Simulation summary

amorphous InGaZnO4 (cooled at 3 K/ps), O atom (bonded to 2 In and 1 Zn; 3.00 Å from the defect) at an O vacancy holding two H (charge +2; as one H on metal and a hydroxyl; the missing O was bonded to 1 In, 1 Ga and 2 Zn; nearest metals Ga at 1.9 Å, Zn at 2.1 Å, Zn at 2.5 Å, In at 2.6 Å and Ga at 3.5 Å) / LAK on r²SCAN geometries (remark: such values missed their lab check; a learned potential made the glass; includes a lasting rearrangement of the glass) / ¹⁷O C_Q: 5.32 MHz
amorphous In-Ga-Zn oxide (In:Ga:Zn = 2:1:1), O atom (bonded to 2 In and 2 Ga; 2.81 Å from the defect) at an O vacancy holding one H (charge +1; as H on metal; the missing O was bonded to 2 Ga and 1 Zn; nearest metals Ga at 1.8 Å, Zn at 1.9 Å, Ga at 2.6 Å, Ga at 2.7 Å and Ga at 3.7 Å) / LAK on r²SCAN geometries (remark: such values missed their lab check; a learned potential made the glass) / ¹⁷O C_Q: -2.58 MHz